DFT results

Ag2CdSe4Si (I-42m)
functional: r2SCAN and r2SCAN+rVV10
largest linear electro-optic coefficient: 2.96 pm/V
maximum electro-optic figure of merit n³r: 57.2 pm/V
largest n³r divided by the dielectric constant along the field: 5.93 pm/V

zinc tantalate (P321)
functional: r2SCAN
largest linear electro-optic coefficient: 1.49 pm/V
maximum electro-optic figure of merit n³r: 17.5 pm/V
largest n³r divided by the dielectric constant along the field: 0.69 pm/V

NbO5Ta (Cc)
functional: r2SCAN
largest linear electro-optic coefficient: 18.2 pm/V
maximum electro-optic figure of merit n³r: 216 pm/V
largest n³r divided by the dielectric constant along the field: 6.79 pm/V

AgAl2AuO4 (P-6m2)
functional: r2SCAN
largest linear electro-optic coefficient: 0.11 pm/V
maximum electro-optic figure of merit n³r: 2.14 pm/V
largest n³r divided by the dielectric constant along the field: 0.18 pm/V

CaP2Sr2 (Cmc21)
functional: r2SCAN and r2SCAN+rVV10
largest linear electro-optic coefficient: 2.20 pm/V
maximum electro-optic figure of merit n³r: 34.8 pm/V
largest n³r divided by the dielectric constant along the field: 2.39 pm/V

AlCNSi (P3m1)
functional: r2SCAN
largest linear electro-optic coefficient: 1.39 pm/V
maximum electro-optic figure of merit n³r: 17.1 pm/V
largest n³r divided by the dielectric constant along the field: 1.66 pm/V

Ag2AlInSe4 (I-4)
functional: r2SCAN and r2SCAN+rVV10
largest linear electro-optic coefficient: 4.46 pm/V
maximum electro-optic figure of merit n³r: 82.5 pm/V
largest n³r divided by the dielectric constant along the field: 8.58 pm/V

CaLa2Se4 (I-42d)
functional: r2SCAN and r2SCAN+rVV10
largest linear electro-optic coefficient: 0.91 pm/V
maximum electro-optic figure of merit n³r: 19.3 pm/V
largest n³r divided by the dielectric constant along the field: 0.98 pm/V

BaB4O7 (Pmn21)
functional: r2SCAN
largest linear electro-optic coefficient: 0.73 pm/V
maximum electro-optic figure of merit n³r: 4.09 pm/V
largest n³r divided by the dielectric constant along the field: 0.43 pm/V

Ba5HfN4F2 (Amm2)
functional: r2SCAN
largest linear electro-optic coefficient: 12.9 pm/V
maximum electro-optic figure of merit n³r: 166 pm/V
largest n³r divided by the dielectric constant along the field: 10.4 pm/V

zinc sulphide (P3m1)
functional: r2SCAN
largest linear electro-optic coefficient: 2.03 pm/V
maximum electro-optic figure of merit n³r: 25.8 pm/V
largest n³r divided by the dielectric constant along the field: 2.99 pm/V

57R-silicon carbide (R3m)
functional: r2SCAN
largest linear electro-optic coefficient: 0.29 pm/V
maximum electro-optic figure of merit n³r: 4.92 pm/V
largest n³r divided by the dielectric constant along the field: 0.50 pm/V

TiAuGa (F-43m)
functional: r2SCAN
largest linear electro-optic coefficient: 0.44 pm/V
maximum electro-optic figure of merit n³r: 46.8 pm/V
largest n³r divided by the dielectric constant along the field: 1.80 pm/V
n: 4.725

LaCu2ScO2Se2 (P4mm)
functional: r2SCAN
largest linear electro-optic coefficient: 10.3 pm/V
maximum electro-optic figure of merit n³r: 229 pm/V
largest n³r divided by the dielectric constant along the field: 5.70 pm/V

Al4P6S18 (C2)
functional: r2SCAN and r2SCAN+rVV10
largest linear electro-optic coefficient: 0.73 pm/V
maximum electro-optic figure of merit n³r: 12.0 pm/V
largest n³r divided by the dielectric constant along the field: 1.13 pm/V

ferroelectric lithium niobate
functional: r2SCAN
largest linear electro-optic coefficient: 27.1 pm/V
maximum electro-optic figure of merit n³r: 285 pm/V
largest n³r divided by the dielectric constant along the field: 11.1 pm/V